Simulation summary

Q: What does DFT (r2SCAN) give for Ca6N2Se3 (space group R-3c)?
A: The mean Bader basin volume (Ca) is 13.7 Å³, the mean Bader basin volume (N) is 19.8 Å³ and the mean Bader basin volume (Se) is 39.3 Å³.

Task: estimate the DFT (r2SCAN) result for YMg2Zn2 (space group I4/mmm).
Answer: mean Bader basin volume (Y) 18.6 Å³, mean Bader basin volume (Mg) 8.3 Å³ and mean Bader basin volume (Zn) 34.8 Å³

Q: What does DFT (r2SCAN) give for Hf7TiO16 (space group P1)?
A: The mean Bader basin volume (Hf) is 9.8 Å³, the mean Bader basin volume (Ti) is 7.2 Å³ and the mean Bader basin volume (O) is 11.8 Å³.

Q: What does DFT (r2SCAN) give for La6Si2ON (space group Fm-3m)?
A: The mean Bader basin volume (La) is 24.2 Å³, the mean Bader basin volume (Si) is 38.7 Å³, the mean Bader basin volume (O) is 11.9 Å³ and the mean Bader basin volume (N) is 13.3 Å³.

Task: estimate the DFT (r2SCAN) result for BiF4 (space group I4_1/amd).
Answer: mean Bader basin volume (Bi) 13.2 Å³ and mean Bader basin volume (F) 14.5 Å³

Task: estimate the DFT (r2SCAN) result for BaY4Al5 (space group P4/mmm).
Answer: mean Bader basin volume (Ba) 28.8 Å³, mean Bader basin volume (Y) 17.9 Å³ and mean Bader basin volume (Al) 30.7 Å³

Task: estimate the DFT (r2SCAN) result for Ni2U3P4 (space group C2/m).
Answer: mean Bader basin volume (U) 19.8 Å³, mean Bader basin volume (Ni) 11.9 Å³ and mean Bader basin volume (P) 19.4 Å³

Q: What does DFT (r2SCAN) give for RhCoFe6 (space group Cmmm)?
A: The mean Bader basin volume (Fe) is 11.3 Å³, the mean Bader basin volume (Co) is 12.1 Å³ and the mean Bader basin volume (Rh) is 16.4 Å³.

Q: What does r²SCAN+U give for VInF6 (space group Fm-3m)?
A: The mean Bader basin volume (In) is 11.0 Å³, the mean Bader basin volume (V) is 7.8 Å³ and the mean Bader basin volume (F) is 16.1 Å³.

Q: What does DFT (r2SCAN) give for GaNi4Zr2Sb (space group P-3m1)?
A: The mean Bader basin volume (Zr) is 13.7 Å³, the mean Bader basin volume (Ni) is 14.4 Å³, the mean Bader basin volume (Ga) is 15.0 Å³ and the mean Bader basin volume (Sb) is 21.0 Å³.

Task: estimate the r²SCAN+rVV10 result for C13H13CuKN2O3S (space group P-1).
Answer: mean Bader basin volume (S) 30.8 Å³

Task: estimate the DFT (r2SCAN) result for MgRuCuGa (space group Pmmm).
Answer: mean Bader basin volume (Mg) 5.0 Å³, mean Bader basin volume (Ru) 20.6 Å³, mean Bader basin volume (Cu) 15.6 Å³ and mean Bader basin volume (Ga) 14.1 Å³